Simulation summary

HISS predicts that interstitial H in amorphous In-Ga-Mg-O with an In:Ga:Mg atomic ratio of 1:1:1 (site-averaged value) (remark: a learned potential made the glass; not checked against measurements; some of its traps are shallow in r2SCAN, and may ionise in a larger cell) has an energy of a hydroxyl with two nearby trapped electrons relative to the hydride in charge state -1 of -0.34 eV. HSE06 gives interstitial hydrogen in amorphous tin zinc oxide (Sn:Zn = 1:2) (site-averaged value) (remark: a learned potential made the glass; not checked against measurements; some of its traps are shallow in r2SCAN, and may ionise in a larger cell) an energy of a hydroxyl with two nearby trapped electrons relative to the hydride in charge state -1 of -0.70 eV.